DFT results

Compound & Case & Method & Remark & ⁶⁷Zn quadrupole coupling C_Q (eQV_zz/h) [MHz] \\
\hline
InGaZnO4 (amorphous, low density, 5.53 g/cm³) & Zn atom (bonded to 4 O; 2.29 Å from the defect) at interstitial H (charge +1; as a hydroxyl; nearest metals Zn at 2.3 Å, Ga at 2.5 Å, In at 2.6 Å, Zn at 2.8 Å and In at 2.9 Å) & LAK on r2SCAN geometries & such values missed their lab check; a learned potential made the glass & -13.1 \\